Compound	Functional	Maximum site-projected spin moment [μB]
stannite CuMn₂InSe₄	PBEsol+U	4.496